## In₅Te₆ (C2/m, No. 12), tellurium diffusing interstitially, path: the easiest that leads in all three directions
r2SCAN+rVV10 on a learned potential's paths results
activation energy for migration in all three dimensions: 1.27 eV